Computed values

With harmonic transition-state theory on r2SCAN+rVV10//rev-vdW-DF2, we obtain for the reaction Ru(chd)(CO)* → Ru(chd)* + CO* on Ru(10-11) (chd: 1,3-cyclohexadiene) (remark: the same calculation in rev-vdW-DF2 missed its lab check on barriers; the barrier may be far too high, as the path may not begin at the reactant's lowest pose) a log10 of the forward rate constant in s⁻¹ at 200 °C of 2.5, a log10 of the forward rate constant in s⁻¹ at 300 °C of 4.5, a log10 of the forward rate constant in s⁻¹ at 400 °C of 6.0 and a log10 of the backward rate constant in site⁻¹ s⁻¹ at 300 °C and unit coverages of 6.4. Calculations on N₂(a) → 2 N(a) over Mo(110) predosed with F to 10.7 atoms/nm² (1.12 nm² cell) with harmonic transition-state theory on optB88-vdW//rev-vdW-DF2 (remark: the same calculation in rev-vdW-DF2 missed its lab check on clean surfaces' barriers; the layer rearranges into a higher form than its reference, and a lower one may exist; the layer has a lower arrangement that the search missed) yield a log10 of the forward rate constant in s⁻¹ at 200 °C of 5.3, a log10 of the forward rate constant in s⁻¹ at 300 °C of 6.7, a log10 of the forward rate constant in s⁻¹ at 400 °C of 7.7 and a log10 of the backward rate constant in site⁻¹ s⁻¹ at 300 °C and unit coverages of -10.5.